Calculated properties

Within DD-r2SCAN + one-dimensional multiphonon theory with HSE06 coupling, sulfur at the oxygen position in m-HfO₂ (O sublattice position coordinated by 3 Hf atoms, mean separation 2.08 Å, total spin magnetization 0 μB (charge state +4), 1 μB (charge state +3), metastable state of the +3 defect) (remark: it has rearranged away from the named sites; the same atoms are lower as another defect; a lower electronic state was found; one charge is never the lowest (negative U); the host also self-traps holes; the repulsion is overstated; depends on where the coupling is taken; such values missed their lab check badly, and real capture can be far faster) is found to have a direct non-radiative multiphonon capture cross-section for holes at room temperature, defect initially in charge state +3 of 1.6e-22 cm².

Cadmium at the silicon position in 4H-SiC (at the h site of Si, total magnetic moment 1 μ_B for q = -1 and 0 μ_B for q = -2) was studied in HSE06 + one-dimensional multiphonon theory (remark: from an extrapolated curve; other routes probably dominate; such values missed their lab check badly, and real capture can be far faster), where its direct non-radiative multiphonon capture cross-section for holes at room temperature, defect initially in charge state -2 equals 1.4e-18 cm², its direct non-radiative multiphonon capture cross-section for holes at 150 K, defect initially in charge state -2 equals 1.7e-18 cm², its direct non-radiative multiphonon capture cross-section for holes at 450 K, defect initially in charge state -2 equals 2.1e-18 cm², its nonradiative hole capture coefficient at room temperature, direct multiphonon emission, for a centre initially in charge state -2 equals 1.3e-11 cm³/s and its activation energy of the hole capture cross section near 300 K for charge state -2 equals 0.01 eV.